Within rev-vdW-DF2, the reaction SiCl* → Cl* + Si* on Mo(111) (remark: this method missed its lab check; no saddle was found on the path) is found to have an activation energy along the proposed path, from the adsorbed reactant of 0.00 eV.
Within optB88-vdW//rev-vdW-DF2, the formation of Ru(acac)* and acac* from Ru(acac)2* on Ru(10-11) (acac: acetylacetonate) (remark: the same calculation in rev-vdW-DF2 missed its lab check; no saddle, and the path may rise further) is found to have an activation energy along the proposed path, from the adsorbed reactant of 0.97 eV.
Within r2SCAN+rVV10//rev-vdW-DF2, the surface reaction Rh(acac)3(ads) → Rh(acac)2(ads) + acac(ads) on Rh(111) at an initial H coverage of 7.6 nm⁻² (1.57 nm² cell, acac: acetylacetonate) (remark: the same calculation in rev-vdW-DF2 missed its lab check on clean surfaces' barriers; the energy of spin polarization is rev-vdW-DF2's; no saddle, and the path may rise further; the slab's lower magnetic state isn't used) is found to have an activation energy along the proposed path, from the adsorbed reactant of 1.47 eV.
RuCl2(CO)3* → RuCl(CO)3* + Cl* on the Al-terminated RuAl(100) surface was studied in r2SCAN+rVV10//rev-vdW-DF2 (remark: the same calculation in rev-vdW-DF2 missed its lab check; it probably has a faster way to split; no saddle, as the path falls straight to the products), where its activation energy along the proposed path, from the adsorbed reactant equals 0.25 eV and its Ea,app along the proposed path (gas-phase reactant as reference) equals -4.32 eV.
Within rev-vdW-DF2, the reaction Zn(Me-amd)(C2H5)* → Zn(C2H5)* + Me-amd* on Ir(111) (Me-amd: N,N'-dimethylacetamidinate) (remark: this method missed its lab check; no saddle was found on the path) is found to have an activation energy along the proposed path, from the adsorbed reactant of 0.09 eV and an Ea,app along the proposed path (gas-phase reactant as reference) of -2.97 eV.
Within r2SCAN+rVV10//rev-vdW-DF2, the formation of SiH2* and Me-amd* from SiH2N(C(CH3)(NCH3))(CH3)* on the Ni-terminated (100) facet of δ-Ni2Si (indexed with b < a < c) (Me-amd: N,N'-dimethylacetamidinate) (remark: the same calculation in rev-vdW-DF2 missed its lab check; no saddle was found on the path) is found to have an activation energy along the proposed path, from the adsorbed reactant of 0.62 eV.
the acetylacetonate detachment step Al(C5H7O2)Cl* → AlCl* + C5H7O2* on RhAl(110) (Al/Rh-terminated) (acac: acetylacetonate) was studied in RPBE//rev-vdW-DF2 (remark: no saddle was found on the path; the top lies below the separated reactants or products), where its activation energy along the proposed path, from the adsorbed reactant equals 0.53 eV.
the reaction SiClN(C(CH3)(NCH3))(CH3)* → Me-amd* + SiCl* on Ni/Si-terminated NiSi(111) (Me-amd: N,N'-dimethylacetamidinate) was studied in rev-vdW-DF2 (remark: this method missed its lab check; no saddle, as the path falls straight to the products), where its activation energy along the proposed path, from the adsorbed reactant equals 0.05 eV.
the reaction Ni(cyclo[CCHCHCHCH])* → Ni* + cyclo[CCHCHCHCH]* on Al/Ni-terminated NiAl(110) was studied in RPBE//rev-vdW-DF2 (remark: no saddle was found on the path), where its activation energy along the proposed path, from the adsorbed reactant equals 1.07 eV.
Within rev-vdW-DF2, the reaction Ti(N(CH3)2)2(NH3)Cl2* → Ti(N(CH3)2)2(HCl)(NH2)Cl* on N/Ti-terminated TiN(100) (remark: this method missed its lab check; probably too high; no saddle, and the path may rise further) is found to have an activation energy along the proposed path, from the adsorbed reactant of 3.02 eV.
cleavage of fluorine from surface-bound SiF2CH3, with SiFCH3 and F both staying adsorbed, on tetragonal MoSi2(112) terminated by silicon was studied in rev-vdW-DF2 (remark: this method missed its lab check; no saddle was found on the path), where its activation energy along the proposed path, from the adsorbed reactant equals 0.33 eV.
the reaction AlClI2* → AlClI* + I* on Al-terminated γ-TiAl(110) was studied in rev-vdW-DF2 (remark: this method missed its lab check; no saddle was found on the path), where its activation energy along the proposed path, from the adsorbed reactant equals 0.04 eV and its Ea,app along the proposed path (gas-phase reactant as reference) equals -2.20 eV.